DFT results

an As dangling bond (backed by one Al, one Ga and one In) with added S near the interface of Al2O3 on As-terminated In0.5Ga0.5As(001), 0.8 Å into the In0.5Ga0.5As from interface 2, the lower As-terminated (001) face of In0.5Ga0.5As against Al2O3 | r2SCAN (remark: one site in one model; the carrier is trapped on other atoms nearby; the site was built around H, so may be tight; a lower structure may be missing; the passivant also bonds to other atoms; not checked against measurements) | binding energy (positive if bound) relative to a free S atom (charge 0 before and after): 3.68 eV
a Si dangling bond (backed by three N) with added S near the interface of SiO2 on Si3N4, 6.8 Å into the amorphous Si3N4 from interface 1 | HISS (remark: one site in one model; the site was built around H, so may be tight; a lower structure may be missing; the passivant doesn't stay bonded at the defect; the defect moves or rebonds away from this site; its rebonding leaves an atom further out short of a bond; not checked against measurements) | binding energy (positive if bound) relative to a free S atom (Fermi level at the VBM of amorphous Si3N4): 3.60 eV
S-decorated O vacancy near the interface of amorphous HfO2 on amorphous InGaZnO4, z = 0.8 Å into amorphous InGaZnO4, with z = 0 at interface 1 | HISS (remark: one site in one model; a nearby site is lower; a lower state of another sort isn't counted; includes a wider rearrangement of the stack; a lower structure may be missing; the passivant doesn't stay bonded at the defect; an unsure charge correction; not checked against measurements) | binding energy (positive if bound) relative to a free S atom (Fermi level at the VBM of amorphous InGaZnO4): 12.82 eV | binding energy (positive if bound) relative to a free S atom (Fermi level at mid-gap of amorphous InGaZnO4): 5.71 eV